Calculated properties

According to rev-vdW-DF2, the band of the Si-O stretch of OH bonded to Hf and Si (one mode per cell) at the reacting site before the step O-HfCl3* + H2O2 → O-HfCl2(OOH)* + HCl (earlier: HfCl4 binds at O-H and loses Cl as HCl) on alpha-cristobalite SiO2 (101) surface carrying 4.9 × 10¹⁴ single silanols/cm² (1.6 nm² surface cell) (remark: not checked against measurements; less sure, as it couples to atoms that were held) has an infrared intensity per cell for polarization perpendicular to the surface of 33 km/mol.